Calculations on InMoO4 [P-3m1, no. 164] with r2SCAN+U yield a bulk modulus of 39 GPa.
With DFT (r2SCAN), we obtain for MgIr2O6 [P321] a bulk modulus of 229 GPa.
With DFT (r2SCAN), we obtain for Mg2Au3 [I4/mmm, no. 139] a bulk modulus of 102 GPa.
With DFT (r2SCAN), we obtain for VRh4Zn2Ga [P4/mmm, no. 123] a bulk modulus of 220 GPa.
With DFT (r2SCAN), we obtain for La3BeScS7 [P63, no. 173] a bulk modulus of 57 GPa.
With DFT (r2SCAN), we obtain for SrZnGe [P63/mmc] a bulk modulus of 51 GPa.
With r2SCAN+rVV10, we obtain for SrCaZnSbAs [Cmc21] a bulk modulus of 48 GPa.
With DFT (r2SCAN), we obtain for Ti12GaAl3 [Pmmm, no. 47] a bulk modulus of 112 GPa.
Calculations on Ti3Co2Si3 [Cmcm, no. 63] with DFT (r2SCAN) yield a bulk modulus of 172 GPa.
Calculations on Na5AuO2Se [P4/mmm] with DFT (r2SCAN) yield a bulk modulus of 39 GPa.
With DFT (r2SCAN), we obtain for C15 LaPt2 [Fd-3m] a bulk modulus of 156 GPa.
With DFT (r2SCAN), we obtain for cadmium selenide (CdSe) [Fm-3m, no. 225] a bulk modulus of 70 GPa. Experiment gives it a bulk modulus of 74 GPa (6-coordinate, high-pressure phase).
With DFT (r2SCAN), we obtain for La2Ru2Al [C2/c] a bulk modulus of 84 GPa.
Calculations on La2CuAl6Si4 [R-3m, no. 166] with DFT (r2SCAN) yield a bulk modulus of 84 GPa.
With DFT (r2SCAN), we obtain for Sc6Rh5Zn [Immm, no. 71] a bulk modulus of 135 GPa.
Calculations on SrCo(SeO4)2 [R-3, no. 148] with r2SCAN+U yield a bulk modulus of 60 GPa.